{"formula": "HfZr12Al3", "sg": "P4/mmm", "case": "neutral Zr vacancy (site 2 of 5), 32-atom cell", "xc": "r²SCAN+SOC", "near-Fermi-level density of states (DOS, window half-width ≈ 0.4 eV) [states/eV per atom]": 1.003}
{"formula": "rhombohedral Sb3Se2", "sg": "R-3m, No. 166", "case": "neutral interstitial Sb, 35-site supercell", "xc": "r²SCAN+D3(BJ)+SOC", "near-Fermi-level density of states (DOS, window half-width ≈ 0.4 eV) [states/eV per atom]": 0.348}
{"formula": "orthorhombic In4N2AsSb", "sg": "Pmm2, No. 25", "case": "neutral As monovacancy, 32-site supercell", "xc": "OFR2", "near-Fermi-level density of states (DOS, window half-width ≈ 0.4 eV) [states/eV per atom]": 0.183}
{"formula": "NaCl-type AmAs", "xc": "rVV10", "near-Fermi-level density of states (DOS, window half-width ≈ 0.4 eV) [states/eV per atom]": 2.488, "degree of spin polarisation around EF [%]": 91.62, "maximum local spin moment [μ_B]": 5.975}
{"formula": "monoclinic Ca2HfZrSb4", "sg": "P2/m, No. 10", "case": "Se-on-Sb substitution (next to 3 Ca, 1 Hf and 2 Zr), substitution level 1/16", "xc": "v2-sregTM", "near-Fermi-level density of states (DOS, window half-width ≈ 0.4 eV) [states/eV per atom]": 0.279}
{"formula": "tetragonal Cr2Pd9Sb", "sg": "P4/mmm, No. 123", "case": "neutral interstitial C, 24-site supercell", "xc": "GGA-PBEsol", "near-Fermi-level density of states (DOS, window half-width ≈ 0.4 eV) [states/eV per atom]": 0.792, "degree of spin polarisation around EF [%]": 53.33, "net spin magnetic moment per cell [μ_B]": 13.38, "maximum local spin moment [μ_B]": 3.179}
{"formula": "trigonal IrAl6Si2", "sg": "P31m, No. 157", "case": "Ru-on-Ir substitution, substitution level 1/6", "xc": "LDA", "remark": "doubtful", "near-Fermi-level density of states (DOS, window half-width ≈ 0.4 eV) [states/eV per atom]": 0.269}
{"formula": "monoclinic Hf2ZrW3C6", "sg": "C2/m, No. 12", "case": "neutral W monovacancy (site 2 of 2), 24-site supercell", "xc": "HSEsol", "near-Fermi-level density of states (DOS, window half-width ≈ 0.4 eV) [states/eV per atom]": 0.184}
{"formula": "orthorhombic ordered Zr0.5Ti1.5Ge", "sg": "Fmm2, No. 42", "xc": "MS-PBEl", "near-Fermi-level density of states (DOS, window half-width ≈ 0.4 eV) [states/eV per atom]": 0.965}
{"formula": "tetragonal Ba9SrCa2", "sg": "P4/mmm, No. 123", "case": "neutral Sr-on-Ba antisite (site 2 of 4), 24-site supercell", "xc": "GGA-PBEsol", "near-Fermi-level density of states (DOS, window half-width ≈ 0.4 eV) [states/eV per atom]": 1.384}
{"formula": "tetragonal Mn3B2", "sg": "P4/mbm, No. 127", "case": "neutral Mn monovacancy (4-fold site), 40-site supercell", "xc": "GGA-PBEsol", "near-Fermi-level density of states (DOS, window half-width ≈ 0.4 eV) [states/eV per atom]": 0.905, "degree of spin polarisation around EF [%]": 30.63, "net spin magnetic moment per cell [μ_B]": 27.13, "maximum local spin moment [μ_B]": 1.293}
{"formula": "hexagonal Pt2Si3", "sg": "P63/mmc, No. 194", "case": "Pb-on-Pt substitution, 25% Pb doping", "xc": "LDA", "near-Fermi-level density of states (DOS, window half-width ≈ 0.4 eV) [states/eV per atom]": 0.292}
{"formula": "Hf2S", "sg": "P63/mmc", "case": "Cu substituting for Hf, 1 in 16", "xc": "GGA-PBEsol", "near-Fermi-level density of states (DOS, window half-width ≈ 0.4 eV) [states/eV per atom]": 0.466}
{"formula": "tetragonal ScZr9In2", "sg": "P4/mmm, No. 123", "case": "Pb-on-In substitution, substitution level 1/4", "xc": "LDA", "near-Fermi-level density of states (DOS, window half-width ≈ 0.4 eV) [states/eV per atom]": 1.221}
{"formula": "ZrTiN", "sg": "C2/m", "case": "neutral N interstitial, 36-atom cell", "xc": "vdW-DF3-opt2", "near-Fermi-level density of states (DOS, window half-width ≈ 0.4 eV) [states/eV per atom]": 0.648}
{"formula": "hexagonal TiNbGe", "sg": "P-62m, No. 189", "xc": "SCAN", "near-Fermi-level density of states (DOS, window half-width ≈ 0.4 eV) [states/eV per atom]": 0.734}
{"formula": "tetragonal SrMgAl3", "sg": "I-4m2, No. 119", "case": "neutral Mg-on-Al antisite (4-fold site), 45-site supercell", "xc": "HSE", "near-Fermi-level density of states (DOS, window half-width ≈ 0.4 eV) [states/eV per atom]": 0.257}
{"formula": "TaNi7", "sg": "P-6m2", "case": "neutral Ni vacancy (site 3 of 3), 24-atom cell", "xc": "HSE", "near-Fermi-level density of states (DOS, window half-width ≈ 0.4 eV) [states/eV per atom]": 0.695}
{"formula": "rhombohedral Co3Te4", "sg": "R-3m, No. 166", "case": "neutral Te monovacancy (site 2 of 2), 28-site supercell", "xc": "r²SCAN+rVV10", "near-Fermi-level density of states (DOS, window half-width ≈ 0.4 eV) [states/eV per atom]": 0.631, "degree of spin polarisation around EF [%]": -21.33, "net spin magnetic moment per cell [μ_B]": 12.35, "maximum local spin moment [μ_B]": 1.893}
{"formula": "ScPd6Sb", "sg": "P4/mmm", "xc": "r²SCAN+SOC", "near-Fermi-level density of states (DOS, window half-width ≈ 0.4 eV) [states/eV per atom]": 0.397}
{"formula": "tetragonal Sr2Cu6As5", "sg": "I4/mmm, No. 139", "case": "neutral Cu monovacancy (4-fold site), 26-site supercell", "xc": "GGA-PBEsol", "near-Fermi-level density of states (DOS, window half-width ≈ 0.4 eV) [states/eV per atom]": 0.280}
{"formula": "LaPdAg2In4", "sg": "R-3m", "case": "neutral In vacancy (4-fold site), 32-atom cell", "xc": "HSE", "near-Fermi-level density of states (DOS, window half-width ≈ 0.4 eV) [states/eV per atom]": 0.370}
{"formula": "TiRhCuAl", "sg": "F-43m", "case": "neutral Cu vacancy, 32-atom cell", "xc": "GGA-PBEsol", "near-Fermi-level density of states (DOS, window half-width ≈ 0.4 eV) [states/eV per atom]": 0.724}
{"formula": "NbPd14Au", "sg": "P4/mmm", "case": "neutral Pd vacancy (site 1 of 5), 32-atom cell", "xc": "HSE", "near-Fermi-level density of states (DOS, window half-width ≈ 0.4 eV) [states/eV per atom]": 0.703}